Computed values

Calculations on an O atom (neighbours Ga at 1.81 Å (which has 4 O), In at 2.06 Å (4 O), In at 2.15 Å (6 O); 3.75 Å from the defect) at interstitial H (charge -1; as H on metal; nearest metals In at 1.9 Å, In at 2.2 Å, Ga at 2.6 Å, Ga at 2.6 Å and Zn at 2.8 Å) in a-InGaZnO4 with HSE06 on r²SCAN geometries (remark: such values missed their lab check; a learned potential made the glass; usually not the lowest form at this charge) yield a C_Q(¹⁷O) of 4.47 MHz and an asymmetry parameter of the nuclear quadrupole interaction of 0.38.